wurtzite aluminum nitride (P6$_{3}$mc), pair made of a Hf-on-Al substitution and a Zn-on-Al substitution, charge -1, spin 1/2, about Cs symmetry, nucleus: N with 4 Al at 1.87 to 1.90 Å, 3.55 Å from the atom with the most spin by DD-PBE0 on HSE06 geometries -> ¹⁴N Fermi contact hyperfine constant 24.6 MHz, dipolar hyperfine coupling T of ¹⁴N (A∥ = A$_{iso}$ + 2T) 1.52 MHz, e²Qq/h (¹⁴N) 0.11 MHz, Voronoi spin population of the atom 0.045 electrons